Calculated properties

| Formula | Functional | Result |
|---|---|---|
| oxygen adsorbed on a single atomic layer of technetium on palladium (111) subjected to -3% strain | the mean of r2SCAN and BEEF-vdW | O adsorption energy at 1/4 ML -3.60 eV; O adsorption energy from 1/4 to 1/2 ML -3.31 eV; O adsorption energy from 1/2 to 1 ML -2.91 eV; change in work function at 1/4 ML -0.02 eV; upright O vibration at 1/4 ML 490 cm⁻¹; energy of swapping the top two layers under oxygen 0.77 eV/atom |
| substitutional As on Ge site 5 (3 Ti, 2 Ge and 1 Si neighbors) in the amorphous Ti0.33(Si,Ge)0.67 contact film on Si0.5Ge0.5 (sample 4) | r2SCAN (VASP, relaxed, k points: 4) | segregation energy from the bulk -1.17 eV; shift of the electron barrier -0.059 eV; volume added by the dopant -0.366 Å³ |